We ran r2SCAN on Y7AlS5 (Cmcm) and found that its V/N is 22.9 A^3/atom.